DFT results

r2SCAN+rVV10 predicts that NbNi2Te3 (P2_1/m) has an E_f of -0.42 eV per atom.